{"formula": "ordered YAs0.75Sb0.25", "sg": "Cmmm", "xc": "LDA", "near-Fermi-level density of states (DOS, window half-width ≈ 0.2 eV) [states/eV per atom]": 0.127}
{"formula": "Ca2Ga4Sr", "sg": "Immm", "xc": "r²SCAN+D4", "near-Fermi-level density of states (DOS, window half-width ≈ 0.2 eV) [states/eV per atom]": 0.542}
{"formula": "Ge3Si2Sn", "sg": "P3m1", "case": "-1.5% biaxial strain in the (0001) plane", "xc": "PBEsol", "near-Fermi-level density of states (DOS, window half-width ≈ 0.2 eV) [states/eV per atom]": 0.125, "strain energy [meV per atom]": 5.333, "⟨σ∥⟩ (tension positive) [GPa]": -2.292}
{"formula": "PbGe", "sg": "Imm2", "case": "on the lattice of SnGe", "xc": "optB88-vdW", "near-Fermi-level density of states (DOS, window half-width ≈ 0.2 eV) [states/eV per atom]": 0.118}
{"formula": "C2Zr", "sg": "P6/mmm", "xc": "rSCAN", "near-Fermi-level density of states (DOS, window half-width ≈ 0.2 eV) [states/eV per atom]": 0.293, "average Fermi velocity [10⁵ m/s]": 8.633}
{"formula": "IrMgSc2", "sg": "P4/mmm", "case": "on the lattice of MgSc2Ni", "xc": "SCAN+rVV10", "near-Fermi-level density of states (DOS, window half-width ≈ 0.2 eV) [states/eV per atom]": 0.648}
{"formula": "dihafnium nitride", "sg": "I4_1/amd", "xc": "HSE12s", "near-Fermi-level density of states (DOS, window half-width ≈ 0.2 eV) [states/eV per atom]": 0.344}
{"formula": "fluorite-type PtSn2", "xc": "optB86b-vdW", "near-Fermi-level density of states (DOS, window half-width ≈ 0.2 eV) [states/eV per atom]": 0.356, "average Fermi velocity [10⁵ m/s]": 9.053}
{"formula": "AlNbNiRu", "sg": "I-4m2", "case": "at 8 GPa", "xc": "rSCAN", "near-Fermi-level density of states (DOS, window half-width ≈ 0.2 eV) [states/eV per atom]": 0.566, "average Fermi velocity [10⁵ m/s]": 2.480}
{"formula": "Ca2NiPdZn", "sg": "Imm2", "case": "+3% biaxial strain in the (001) plane", "xc": "HSE06", "near-Fermi-level density of states (DOS, window half-width ≈ 0.2 eV) [states/eV per atom]": 0.364, "strain energy [meV per atom]": 10.30, "⟨σ∥⟩ (tension positive) [GPa]": 2.575}
{"formula": "GaZr3", "sg": "Pm-3m", "xc": "r2SCAN", "near-Fermi-level density of states (DOS, window half-width ≈ 0.2 eV) [states/eV per atom]": 0.711, "average Fermi velocity [10⁵ m/s]": 3.627, "ħω_p (directional average) [eV]": 4.021, "ρ0λ averaged over transport directions [10⁻¹⁶ Ω m²]": 13.86}
{"formula": "In3Mg3Ni2Zn", "sg": "P-62m", "xc": "optB88-vdW", "near-Fermi-level density of states (DOS, window half-width ≈ 0.2 eV) [states/eV per atom]": 0.282}
{"formula": "SY2", "sg": "P4/nmm", "xc": "r2SCAN", "near-Fermi-level density of states (DOS, window half-width ≈ 0.2 eV) [states/eV per atom]": 0.687, "ħω_p (directional average) [eV]": 2.729, "intraband plasma frequency ωp (E ∥ ab) [eV]": 2.717, "intraband plasma energy for polarisation parallel to the c axis [eV]": 2.754, "ρ0λ averaged over transport directions [10⁻¹⁶ Ω m²]": 26.92, "resistivity–mean free path product in the basal plane [10⁻¹⁶ Ω m²]": 27.39}
{"formula": "C3Nb3Zr", "sg": "R3m", "xc": "r²SCAN+SOC", "remark": "doubtful: the average over energy may be far from the value at the Fermi level itself, and can even change the other way", "near-Fermi-level density of states (DOS, window half-width ≈ 0.2 eV) [states/eV per atom]": 0.646}
{"formula": "CuNiRuTa", "sg": "Pmmm", "case": "-0.8% biaxial strain in the (001) plane", "xc": "LDA", "near-Fermi-level density of states (DOS, window half-width ≈ 0.2 eV) [states/eV per atom]": 0.200, "average Fermi velocity [10⁵ m/s]": 4.076, "strain energy [meV per atom]": 2.446, "⟨σ∥⟩ (tension positive) [GPa]": -3.754}
{"formula": "ordered Zr2Se0.5S0.5", "sg": "P-6m2", "xc": "PBEsol", "remark": "doubtful: the average over energy may be far from the value at the Fermi level itself, and can even change the other way", "near-Fermi-level density of states (DOS, window half-width ≈ 0.2 eV) [states/eV per atom]": 0.529}
{"formula": "GaNb2Sb3", "sg": "P-4m2", "xc": "WC", "near-Fermi-level density of states (DOS, window half-width ≈ 0.2 eV) [states/eV per atom]": 0.310}
{"formula": "Cu3Au-type Ni3Sn", "xc": "r²SCAN+rVV10", "near-Fermi-level density of states (DOS, window half-width ≈ 0.2 eV) [states/eV per atom]": 0.657, "average Fermi velocity [10⁵ m/s]": 1.522, "ħω_p (directional average) [eV]": 1.701, "ρ0λ averaged over transport directions [10⁻¹⁶ Ω m²]": 28.04}
{"formula": "AuSn2", "sg": "Pnnm", "case": "+4.5% biaxial strain in the (010) plane, other dimensions held", "xc": "PBEsol", "near-Fermi-level density of states (DOS, window half-width ≈ 0.2 eV) [states/eV per atom]": 0.472, "strain energy [meV per atom]": 37.14, "⟨σ∥⟩ (tension positive) [GPa]": 4.396}
{"formula": "Ag4CuPd", "sg": "C2/m", "xc": "PBEsol", "near-Fermi-level density of states (DOS, window half-width ≈ 0.2 eV) [states/eV per atom]": 0.306, "VRH shear modulus G [GPa]": 37.67, "isotropic Young's modulus in the Voigt–Reuss–Hill (VRH) scheme [GPa]": 103.5, "isotropic Poisson ratio (VRH)": 0.374, "isotropic aggregate VP [km s⁻¹]": 4.169, "transverse wave speed cT in a polycrystalline solid [km s⁻¹]": 1.869}
{"formula": "HfAl2Mn3", "sg": "P4/mmm", "xc": "HISS", "near-Fermi-level density of states (DOS, window half-width ≈ 0.2 eV) [states/eV per atom]": 0.340, "DOS spin polarization near EF [%]": -34.04, "largest on-site spin moment [Bohr magnetons]": 4.281}
{"formula": "AuBiOSe", "sg": "Cmme", "xc": "rev-vdW-DF2", "near-Fermi-level density of states (DOS, window half-width ≈ 0.2 eV) [states/eV per atom]": 0.031}
{"formula": "Ni2PtRuSi2", "sg": "P4mm", "xc": "optB88-vdW", "near-Fermi-level density of states (DOS, window half-width ≈ 0.2 eV) [states/eV per atom]": 0.682}
{"formula": "IrSrTa", "sg": "P4/nmm", "xc": "PBEsol", "near-Fermi-level density of states (DOS, window half-width ≈ 0.2 eV) [states/eV per atom]": 0.725, "VRH shear modulus G [GPa]": 32.83, "isotropic Young's modulus in the Voigt–Reuss–Hill (VRH) scheme [GPa]": 84.16, "elastic constant C11 [GPa]": 166.7, "elastic constant C12 [GPa]": 70.35, "elastic constant C13 [GPa]": 42.78}
{"formula": "γ-titanium monoaluminide", "case": "-1% uniaxial strain along [001]", "xc": "BEEF-vdW", "near-Fermi-level density of states (DOS, window half-width ≈ 0.2 eV) [states/eV per atom]": 0.925, "average Fermi velocity [10⁵ m/s]": 3.582, "strain energy [meV per atom]": 0.630, "uniaxial stress (+ tensile, − compressive) [GPa]": -1.148}
{"formula": "In4K", "sg": "I4/mmm", "xc": "r2SCAN", "near-Fermi-level density of states (DOS, window half-width ≈ 0.2 eV) [states/eV per atom]": 0.264, "ħω_p (directional average) [eV]": 4.628, "intraband plasma frequency ωp (E ∥ ab) [eV]": 5.356, "intraband plasma energy for polarisation parallel to the c axis [eV]": 2.622, "ρ0λ averaged over transport directions [10⁻¹⁶ Ω m²]": 24.02, "resistivity–mean free path product in the basal plane [10⁻¹⁶ Ω m²]": 18.14}
{"formula": "AuCuIn4", "sg": "P4/mmm", "xc": "HSE06", "near-Fermi-level density of states (DOS, window half-width ≈ 0.2 eV) [states/eV per atom]": 0.296}
{"formula": "AlPd2SrTi", "sg": "I-4m2", "xc": "PBEsol", "near-Fermi-level density of states (DOS, window half-width ≈ 0.2 eV) [states/eV per atom]": 1.189, "VRH shear modulus G [GPa]": 18.82, "isotropic Young's modulus in the Voigt–Reuss–Hill (VRH) scheme [GPa]": 52.67, "elastic constant C11 [GPa]": 96.65, "elastic constant C12 [GPa]": 86.06, "elastic constant C13 [GPa]": 74.20}
{"formula": "ordered In0.5Ga0.5Te", "sg": "P4/mmm", "case": "at 3 GPa", "xc": "LDA", "near-Fermi-level density of states (DOS, window half-width ≈ 0.2 eV) [states/eV per atom]": 0.445}
{"formula": "FeRuSc2", "sg": "P4/mmm", "xc": "PBEsol+SOC", "near-Fermi-level density of states (DOS, window half-width ≈ 0.2 eV) [states/eV per atom]": 1.201, "largest on-site spin moment [Bohr magnetons]": 1.498, "magnitude of the largest atomic orbital magnetic moment [Bohr magnetons]": 0.070}
{"formula": "AgPd3Ta2", "sg": "P4mm", "xc": "r2SCAN", "near-Fermi-level density of states (DOS, window half-width ≈ 0.2 eV) [states/eV per atom]": 0.533, "ħω_p (directional average) [eV]": 3.091, "intraband plasma frequency ωp (E ∥ ab) [eV]": 3.372, "intraband plasma energy for polarisation parallel to the c axis [eV]": 2.432, "ρ0λ averaged over transport directions [10⁻¹⁶ Ω m²]": 21.16, "resistivity–mean free path product in the basal plane [10⁻¹⁶ Ω m²]": 17.09}
{"formula": "PtAuSn4", "sg": "P4/mmm", "xc": "GAM", "near-Fermi-level density of states (DOS, window half-width ≈ 0.2 eV) [states/eV per atom]": 0.439}